When Cu₂NiAsO₆ (C2/c) is calculated with r2SCAN+U, the elastic modulus c46 is 16.6 GPa.